Computed values

hydrogenated amorphous silicon carbide (SiC:H) with 42% H (modelled as Si40C44H60), reaction Si-Si + H2S → Si-SH + H-Si of one molecule with one Si-Si bond, at one 2.21 Å bond picked for a low transition state, with the attacked Si bonded to 1 H, 2 C and 1 Si, and the leaving Si to 3 C and 1 Si at angles of 88°, 100° and 115° to the bond by r2SCAN+rVV10 (remark: the glass is a bond-switching model) -> ΔZPE of the pre-reaction complex (vs. free molecule + bare glass) 0.09 eV
amorphous Si:H at 10 at.% H concentration (cell composition H12Si108), reaction Si-H + HCl → Si-Cl + H2 of one molecule with one Si-H bond, single Si–H bond (1.49 Å) chosen for a low TS energy, attacked Si with neighbours H at 1.49, Si at 2.34, Si at 2.36, Si at 2.37 Å, leaving H with 1 Si neighbours by r2SCAN+rVV10 (remark: a learned potential made the glass; some cells of the glass have a lower form) -> ΔZPE of the pre-reaction complex (vs. free molecule + bare glass) 0.03 eV, ΔE_ZPE for the reaction of the free gas with the empty glass, with the by-product removed to the gas phase -0.08 eV
amorphous Al3O3N, reaction Al-N + H2 → Al-H + H-N of one molecule with one Al-N bond, at one 1.97 Å bond picked as typical, with the attacked Al bonded to 3 O and 2 N, and the leaving N to 4 Al at angles of 88°, 98° and 124° to the bond by r2SCAN+rVV10 (remark: a learned potential made the glass; other bonds change too) -> ΔZPE of the pre-reaction complex (vs. free molecule + bare glass) 0.20 eV, zero-point energy (ZPE) contribution to the transition state energy, referenced to the isolated molecule and the empty glass 0.11 eV, zero-point energy correction to the reaction energy (relative to the free gas and the empty glass) 0.26 eV
non-crystalline GeS2, reaction S-S + CH3OH → S-OCH3 + H-S of one molecule with one S-S bond, typical homopolar bond of 2.05 Å, target S with 1 S and 1 Ge neighbours, departing S with 1 S and 1 Ge neighbours, making 93° with the bond by r2SCAN+rVV10 (remark: a learned potential made the glass) -> ΔZPE of the pre-reaction complex (vs. free molecule + bare glass) 0.06 eV, zero-point energy correction to the reaction energy (relative to the free gas and the empty glass) -0.03 eV
H-containing amorphous SiOCN (11 at.% H, simulated as Si40O40N18C10H14), reaction Si-C + HCl → Si-Cl + H-C of one molecule with one Si-C bond, at one 1.98 Å bond picked for a low product, with the attacked Si bonded to 2 O, 1 N and 1 C, and the leaving C to 2 H and 2 Si at angles of 97°, 109° and 140° to the bond by r2SCAN+rVV10 (remark: the glass is a bond-switching model) -> ΔZPE of the pre-reaction complex (vs. free molecule + bare glass) 0.05 eV, zero-point energy correction to the reaction energy (relative to the free gas and the empty glass) 0.17 eV
non-crystalline SnO2, reaction Sn-O + H2O → Sn-OH + H-O of one molecule with one Sn-O bond, attack on Sn bonded to 5 O, cleaving one 1.97 Å bond to O that bridges 2 Sn at 142°, site chosen for low product energy by r2SCAN+rVV10 (remark: a learned potential made the glass; other bonds change too) -> ΔZPE of the pre-reaction complex (vs. free molecule + bare glass) 0.11 eV
non-crystalline InGaZnO4, reaction In-O + NH3 → In-NH2 + H-O of one molecule with one In-O bond, one representative scissile bond (2.19 Å), attacked In centre bound to 6 O, leaving-group O bound to 4 In at 108°, 112° and 139° to the scissile bond by r2SCAN+rVV10 (remark: a learned potential made the glass) -> ΔZPE of the pre-reaction complex (vs. free molecule + bare glass) 0.16 eV
non-crystalline HfSiO4, reaction Hf-O + H2S → Hf-SH + H-O of one molecule with one Hf-O bond, attack on Hf bonded to 6 O, cleaving one 1.97 Å bond to O that bridges 2 Hf at 107°, site chosen for low product energy by r2SCAN+rVV10 (remark: a learned potential made the glass; other bonds change too) -> ΔZPE of the pre-reaction complex (vs. free molecule + bare glass) 0.09 eV
organosilicate glass (SiCOH) with 25% of its bridges as Si-CH2-Si (Si32C16O48H32 model), reaction Si-C + HBr → Si-Br + H-C of one molecule with one Si-C bond, scission of one 1.87 Å bond chosen for its low-energy product, with 2 O and 2 C around the attacked silicon and 2 H and 2 Si around the leaving carbon, whose other bonds lie 103°, 114° and 116° from it by r2SCAN+rVV10 (remark: the glass is a bond-switching model) -> ΔZPE of the pre-reaction complex (vs. free molecule + bare glass) 0.04 eV, zero-point energy correction to the reaction energy (relative to the free gas and the empty glass) 0.15 eV
densified vitreous SiO2, reaction Si-O + HCl → Si-Cl + H-O of one molecule with one Si-O bond, attack on Si bonded to 4 O, cleaving one 1.65 Å bond to O that bridges 2 Si at 123°, site chosen for low product energy by r2SCAN+rVV10 (remark: the glass is a bond-switching model) -> ΔZPE of the pre-reaction complex (vs. free molecule + bare glass) 0.07 eV, zero-point energy (ZPE) contribution to the transition state energy, referenced to the isolated molecule and the empty glass 0.00 eV, zero-point energy correction to the reaction energy (relative to the free gas and the empty glass) 0.13 eV
non-crystalline ZnSnO3, reaction Sn-O + H2 → Sn-H + H-O of one molecule with one Sn-O bond, one representative site: d(Sn–O) = 2 Å, attacked Sn neighbors 5 O, leaving O neighbors 2 Sn + 1 Zn, ∠Sn–O–X = 126°, 132° from this bond by r2SCAN+rVV10 (remark: a learned potential made the glass) -> ΔZPE of the pre-reaction complex (vs. free molecule + bare glass) 0.15 eV
phosphosilicate glass (PSG) with P:Si = 1:8 (Si32P4O74 model), reaction Si-O + H2S → Si-SH + H-O of one molecule with one Si-O bond, attack on Si bonded to 4 O, cleaving one 1.63 Å bond to O that bridges 2 Si at 137°, site chosen for low product energy by r2SCAN+rVV10 (remark: the glass is a bond-switching model) -> ΔZPE of the pre-reaction complex (vs. free molecule + bare glass) 0.03 eV, zero-point energy (ZPE) contribution to the transition state energy, referenced to the isolated molecule and the empty glass 0.03 eV, zero-point energy correction to the reaction energy (relative to the free gas and the empty glass) 0.13 eV